| Formula | Symmetry | Method | Remark | Result |
|---|---|---|---|---|
| Ta-Nb-W compound Ta₂Nb₆W | P1̄, No. 2 | r²SCAN | - | elastic stiffness constant C11 234 GPa; elastic stiffness constant C12 173 GPa; elastic stiffness constant C13 167 GPa; elastic stiffness constant C22 252 GPa; elastic stiffness constant C23 162 GPa; elastic stiffness constant C33 249 GPa |
| Ba₂ZnScB₃O₉ | P1̄, No. 2 | r²SCAN | - | elastic stiffness constant C45 7.6 GPa; elastic stiffness constant C46 3.3 GPa; elastic stiffness constant C56 3.7 GPa |
| MnNaAs₂O₇ | C2, No. 5 | r2SCAN+U | - | elastic stiffness constant C44 16.9 GPa; elastic stiffness constant C55 77.9 GPa; elastic stiffness constant C66 21.6 GPa; elastic stiffness constant C15 -22.0 GPa; elastic stiffness constant C25 20.7 GPa; elastic stiffness constant C35 5.4 GPa |
| CaAl4O7 | C2/c | r²SCAN | - | elastic stiffness constant C46 13.7 GPa |
| silver palladium fluoride Ag₄PdF₅ | I4/m, No. 87 | r²SCAN | - | elastic stiffness constant C16 -1.0 GPa |
| nickel cobalt vanadium oxide Ni₂CoV₂O₈ | Cmce, No. 64 | r2SCAN+U | - | elastic stiffness constant C44 62.6 GPa; elastic stiffness constant C55 72.6 GPa; elastic stiffness constant C66 64.3 GPa |
| Y-Rh-Ga compound YRh₂Ga | Fm3̄m, No. 225 | r²SCAN | - | elastic stiffness constant C11 235 GPa; elastic stiffness constant C12 111 GPa; elastic stiffness constant C44 47.5 GPa |
| Mg-Ga-Al compound Mg₃Ga₆Al | Immm, No. 71 | r²SCAN | - | elastic stiffness constant C11 66.5 GPa; elastic stiffness constant C12 40.2 GPa; elastic stiffness constant C13 44.8 GPa; elastic stiffness constant C22 88.7 GPa; elastic stiffness constant C23 52.5 GPa; elastic stiffness constant C33 102 GPa |
| Ta-Nb-Mn compound TaNb₃Mn₄ | P4/mmm, No. 123 | r²SCAN | - | elastic stiffness constant C11 467 GPa; elastic stiffness constant C12 123 GPa; elastic stiffness constant C13 123 GPa; elastic stiffness constant C33 469 GPa; elastic stiffness constant C44 82.7 GPa; elastic stiffness constant C66 83.6 GPa |
| BaCo(SeO3)2 | Pnma | r2SCAN+U | - | elastic stiffness constant C11 85.0 GPa; elastic stiffness constant C12 57.5 GPa; elastic stiffness constant C13 36.3 GPa; elastic stiffness constant C22 162 GPa; elastic stiffness constant C23 37.6 GPa; elastic stiffness constant C33 56.3 GPa |
| Bi₂LaO₄I | P4/mmm, No. 123 | r²SCAN | - | elastic stiffness constant C11 152 GPa; elastic stiffness constant C12 70.2 GPa; elastic stiffness constant C13 31.6 GPa; elastic stiffness constant C33 76.8 GPa; elastic stiffness constant C44 22.2 GPa; elastic stiffness constant C66 66.8 GPa |
| K3P11 | Pbcn | r2SCAN+rVV10 | - | elastic stiffness constant C11 28.8 GPa; elastic stiffness constant C12 16.9 GPa; elastic stiffness constant C13 6.4 GPa; elastic stiffness constant C22 25.3 GPa; elastic stiffness constant C23 14.3 GPa; elastic stiffness constant C33 20.5 GPa |
| CuS₂O₆F₂ | P1̄, No. 2 | r2SCAN+rVV10 | - | elastic stiffness constant C24 -4.9 GPa; elastic stiffness constant C25 -0.3 GPa; elastic stiffness constant C26 1.5 GPa; elastic stiffness constant C34 4.3 GPa; elastic stiffness constant C35 -2.7 GPa; elastic stiffness constant C36 -0.1 GPa |
| manganese cobalt platinum nitride MnCo₂PtN | P4/mmm, No. 123 | r²SCAN | - | elastic stiffness constant C11 373 GPa; elastic stiffness constant C12 173 GPa; elastic stiffness constant C13 123 GPa; elastic stiffness constant C33 324 GPa; elastic stiffness constant C44 88.0 GPa; elastic stiffness constant C66 111 GPa |
| PuAl4 | Imma | r²SCAN | - | elastic stiffness constant C44 52.3 GPa; elastic stiffness constant C55 70.0 GPa; elastic stiffness constant C66 64.4 GPa |
| scandium nickel germanide Sc₂Ni₂Ge₃ | Cmcm, No. 63 | r²SCAN | - | elastic stiffness constant C11 224 GPa; elastic stiffness constant C12 60.5 GPa; elastic stiffness constant C13 78.9 GPa; elastic stiffness constant C22 238 GPa; elastic stiffness constant C23 76.9 GPa; elastic stiffness constant C33 237 GPa |
| Li2PbO3 | C2/c | r²SCAN | - | elastic stiffness constant C44 52.9 GPa; elastic stiffness constant C55 45.9 GPa; elastic stiffness constant C66 53.5 GPa; elastic stiffness constant C15 29.3 GPa; elastic stiffness constant C25 -11.0 GPa; elastic stiffness constant C35 12.2 GPa |
| Ni8Pd | I4/mmm | r²SCAN | - | elastic stiffness constant C11 364 GPa; elastic stiffness constant C12 105 GPa; elastic stiffness constant C13 172 GPa; elastic stiffness constant C33 300 GPa; elastic stiffness constant C44 131 GPa; elastic stiffness constant C66 65.2 GPa |
| Na₂Si₃O₇·H₂O | P2₁/c, No. 14 | r²SCAN | - | elastic stiffness constant C11 95.4 GPa; elastic stiffness constant C12 30.2 GPa; elastic stiffness constant C13 21.3 GPa; elastic stiffness constant C22 74.4 GPa; elastic stiffness constant C23 25.1 GPa; elastic stiffness constant C33 65.2 GPa |
| Y-Cu-Al compound Y₃Cu₉Al₂ | Immm, No. 71 | r²SCAN | - | elastic stiffness constant C11 182 GPa; elastic stiffness constant C12 89.1 GPa; elastic stiffness constant C13 70.2 GPa; elastic stiffness constant C22 148 GPa; elastic stiffness constant C23 84.2 GPa; elastic stiffness constant C33 144 GPa |
| palladium oxide Pd₂O₃ | C2/m, No. 12 | r²SCAN | - | elastic stiffness constant C11 265 GPa; elastic stiffness constant C12 114 GPa; elastic stiffness constant C13 117 GPa; elastic stiffness constant C22 318 GPa; elastic stiffness constant C23 157 GPa; elastic stiffness constant C33 311 GPa |
| Ta-Nb-Ir compound Ta₃Nb₃Ir₂ | Pmm2, No. 25 | r²SCAN | - | elastic stiffness constant C11 482 GPa; elastic stiffness constant C12 127 GPa; elastic stiffness constant C13 132 GPa; elastic stiffness constant C22 491 GPa; elastic stiffness constant C23 122 GPa; elastic stiffness constant C33 486 GPa |
| titanium indium oxide Ti₆In₂O | Fm3̄m, No. 225 | r²SCAN | - | elastic stiffness constant C11 171 GPa; elastic stiffness constant C12 118 GPa; elastic stiffness constant C44 99.6 GPa |
| Tl2VCl3F | Immm | r2SCAN+U+rVV10 | elastically unstable | elastic stiffness constant C44 2.2 GPa; elastic stiffness constant C55 -4.1 GPa; elastic stiffness constant C66 21.0 GPa |
| cesium copper aluminum fluoride CsCuAlF₆ | Pnma, No. 62 | r²SCAN | - | elastic stiffness constant C11 102 GPa; elastic stiffness constant C12 31.2 GPa; elastic stiffness constant C13 18.5 GPa; elastic stiffness constant C22 132 GPa; elastic stiffness constant C23 34.3 GPa; elastic stiffness constant C33 78.5 GPa |
| Mg-Ga-Sn compound Mg₆GaSn₅ | P2/m, No. 10 | r²SCAN | - | elastic stiffness constant C46 3.5 GPa |
| Y-Pt-Ga compound Y₂Pt₂Ga | Immm, No. 71 | r²SCAN | - | elastic stiffness constant C44 21.6 GPa; elastic stiffness constant C55 30.6 GPa; elastic stiffness constant C66 52.0 GPa |
| Cd4Se3S | Pmn21 | r2SCAN+rVV10 | - | elastic stiffness constant C44 12.5 GPa; elastic stiffness constant C55 12.5 GPa; elastic stiffness constant C66 13.5 GPa |
| Ba₂MnAs₂O₈ | P2₁/c, No. 14 | r2SCAN+U | - | elastic stiffness constant C44 32.3 GPa; elastic stiffness constant C55 29.7 GPa; elastic stiffness constant C66 19.9 GPa; elastic stiffness constant C15 -1.0 GPa; elastic stiffness constant C25 -1.2 GPa; elastic stiffness constant C35 2.4 GPa |
| Hf-Zr-In compound HfZr₁₂In₃ | P4/mmm, No. 123 | r²SCAN | - | elastic stiffness constant C11 134 GPa; elastic stiffness constant C12 81.8 GPa; elastic stiffness constant C13 77.1 GPa; elastic stiffness constant C33 141 GPa; elastic stiffness constant C44 69.4 GPa; elastic stiffness constant C66 72.7 GPa |
| TiPt6Zn5 | C2/m | r²SCAN | - | elastic stiffness constant C46 12.6 GPa |
| Ni₂Ti₃VP₆O₂₄ | P1, No. 1 | r2SCAN+U | - | elastic stiffness constant C11 197 GPa; elastic stiffness constant C12 109 GPa; elastic stiffness constant C13 110 GPa; elastic stiffness constant C22 227 GPa; elastic stiffness constant C23 109 GPa; elastic stiffness constant C33 234 GPa |